First-principles data

P21/c Hf<sub>0.5</sub>Zr<sub>0.5</sub>O<sub>2</sub> with 3.12% of the cations replaced by Sc and 3.12% by Ta, no applied stress, one SQS realization with cell contents Hf<sub>15</sub>Zr<sub>15</sub>ScTaO<sub>64</sub> / DFT-LDA (remark: not checked against measurements) / mean electronic dielectric constant 5.17
tetragonal (P42/nmc) Hf0.5Zr0.5O2 with V on 12.5% of the cation sites and compensating vacancies on 3.12% of the cation sites, stress-free, one quasi-random Zr14Hf13V4O64 cell / HSE (remark: not checked against measurements; the tetragonal cell is distorted, and is tetragonal only on average) / mean electronic dielectric constant 4.64
erbium-doped tetragonal Hf<sub>0.5</sub>Zr<sub>0.5</sub>O<sub>2</sub> (space group P42/nmc) with Er on 6.25% of its cation sites and compensating vacancies on 1.56% of its O sites, polar-phase (001) in-plane lattice, ε<sub>∥</sub> = 0%, this phase in its lowest-energy epitaxial orientation, single quasirandom Hf<sub>15</sub>Zr<sub>15</sub>Er<sub>2</sub>O<sub>63</sub> supercell / GGA-PBEsol (remark: not checked against measurements; the tetragonal cell is distorted, and is tetragonal only on average) / mean electronic dielectric constant 5.25
t-phase HfO<sub>2</sub> (space group P42/nmc) with 6.25 cation% Ce, polar-phase (001) in-plane lattice, ε<sub>∥</sub> = -1%, this phase in its lowest-energy epitaxial orientation, single quasirandom Hf<sub>30</sub>Ce<sub>2</sub>O<sub>64</sub> supercell / r2SCAN+rVV10 (remark: not checked against measurements) / mean electronic dielectric constant 4.92
tetragonal (P42/nmc) ZrO2 with Si on 9.38% of the cation sites, stress-free, one quasi-random Zr29Si3O64 cell / GGA-PBEsol (remark: not checked against measurements; the tetragonal cell is distorted, and is tetragonal only on average; the cell is held, and may deform if free) / mean electronic dielectric constant 5.36
N-doped tetragonal (P42/nmc) HfO<sub>2</sub> with N on 6.25% of anion sites and charge-compensating O vacancies on 3.12% of O sites, Hf<sub>32</sub>O<sub>58</sub>N<sub>4</sub> supercell, cell shape and volume relaxed to zero stress / r2SCAN+rVV10 (remark: not checked against measurements; the tetragonal cell is distorted, and is tetragonal only on average) / mean electronic dielectric constant 4.92
tetragonal (P42/nmc) Hf0.5Zr0.5O2 with Ba on 3.12% of the cation sites and compensating vacancies on 1.56% of the O sites, clamped to the polar phase's (001) plane at -2% biaxial strain, in its own lowest orientation, one quasi-random Zr16Hf15BaO63 cell / DFT-LDA (remark: not checked against measurements; the tetragonal cell is distorted, and is tetragonal only on average) / mean electronic dielectric constant 5.37
erbium-doped HfO<sub>2</sub> in the polar Pca2_1 phase, Er on 18.8% of cation sites with compensating V_O on 4.69% of O sites, no applied stress, one SQS realization with cell contents Hf<sub>26</sub>Er<sub>6</sub>O<sub>61</sub> / HSE (remark: not checked against measurements; the polar phase is strongly distorted) / mean electronic dielectric constant 4.26
polar orthorhombic (Pca21) ZrO2 with S on 6.25% of the anion sites, Zr<sub>32</sub>O<sub>60</sub>S<sub>4</sub> supercell, cell shape and volume relaxed to zero stress / HSE (remark: not checked against measurements) / mean electronic dielectric constant 5.11
Hf<sub>0.5</sub>Zr<sub>0.5</sub>O<sub>2</sub> with the monoclinic P21/c structure, Er acceptors on 6.25% of the cation sublattice, O-site vacancies (1.56%) providing charge compensation, no applied stress, one SQS realization with cell contents Hf<sub>15</sub>Zr<sub>15</sub>Er<sub>2</sub>O<sub>63</sub> / r²SCAN (remark: not checked against measurements) / mean electronic dielectric constant 4.62
tetragonal (P42/nmc) ZrO2 with Al on 6.25% of the cation sites, Si on 3.12% of the cation sites and compensating vacancies on 1.56% of the O sites, stress-free, one quasi-random Zr29Al2SiO63 cell / r2SCAN+rVV10 (remark: not checked against measurements; the tetragonal cell is distorted, and is tetragonal only on average; the cell is held, and may deform if free) / mean electronic dielectric constant 4.90
lanthanum-doped tetragonal HfO<sub>2</sub> (space group P42/nmc) with La on 6.25% of its cation sites and compensating vacancies on 1.56% of its O sites, polar-phase (111) in-plane lattice, ε<sub>∥</sub> = -3%, this phase in its lowest-energy epitaxial orientation, single quasirandom Hf<sub>30</sub>La<sub>2</sub>O<sub>63</sub> supercell / DFT-LDA (remark: not checked against measurements; the tetragonal cell is distorted, and is tetragonal only on average) / mean electronic dielectric constant 5.17
t-phase ZrO<sub>2</sub> (space group P42/nmc) with 6.25 cation% Ge, polar-phase (111) in-plane lattice, ε<sub>∥</sub> = -2%, this phase in its lowest-energy epitaxial orientation, single quasirandom Zr<sub>30</sub>Ge<sub>2</sub>O<sub>64</sub> supercell / r²SCAN (remark: not checked against measurements; the tetragonal cell is distorted, and is tetragonal only on average) / mean electronic dielectric constant 4.97
Ga,Ta-codoped polar orthorhombic HfO<sub>2</sub> (Pca2₁) with 12.5% Ga and 12.5% Ta on the cation sites, no applied stress, one SQS realization with cell contents Hf<sub>24</sub>Ga<sub>4</sub>Ta<sub>4</sub>O<sub>64</sub> / r2SCAN+rVV10 (remark: not checked against measurements) / mean electronic dielectric constant 4.80
In,Ta-codoped polar orthorhombic ZrO<sub>2</sub> (Pca2₁) with 3.12% In and 3.12% Ta on the cation sites, no applied stress, one SQS realization with cell contents Zr<sub>30</sub>InTaO<sub>64</sub> / DFT-LDA (remark: not checked against measurements) / mean electronic dielectric constant 5.51
lanthanum-doped tetragonal Hf<sub>0.5</sub>Zr<sub>0.5</sub>O<sub>2</sub> (space group P42/nmc) with La on 12.5% of its cation sites and compensating vacancies on 3.12% of its O sites, polar-phase (001) in-plane lattice, ε<sub>∥</sub> = 0%, this phase in its lowest-energy epitaxial orientation, single quasirandom Hf<sub>14</sub>Zr<sub>14</sub>La<sub>4</sub>O<sub>62</sub> supercell / r²SCAN (remark: not checked against measurements; the tetragonal cell is distorted, and is tetragonal only on average) / mean electronic dielectric constant 4.80